Calculated properties

With HSE06, we obtain for tetragonal Sr2Pt6BC (P4mm, #99) (1 + 1 superlattice) a formation energy per atom of -0.5 eV atom⁻¹. Calculations on orthorhombic LaCoPt (Imma, #74) with r2SCAN (remark: doubtful: it includes the strain energy of another functional's geometry) yield a formation energy per atom of -0.6 eV atom⁻¹.